Calculated properties

When heavily molybdenum-doped ZnO (P63mc, 6.25% of the zinc replaced, 2.6×10²¹ dopant atoms/cm³) (periodically doped with neutral impurities, r2SCAN cell parameters from before doping, excluding SOC) is calculated with r2SCAN (remark: not checked against measurements), the mean energy of the lowest majority-spin Mo d level in the conduction band (above the valence band edge) is 1.21 eV, the bottom of the lowest majority-spin Mo d level in the conduction band (above the valence band edge) is 1.13 eV, the top of the lowest majority-spin Mo d level in the conduction band (above the valence band edge) is 1.32 eV, the occupancy of the lowest majority-spin Mo d level in the conduction band is 100 % and the share on Mo of the lowest majority-spin Mo d level in the conduction band is 74 %.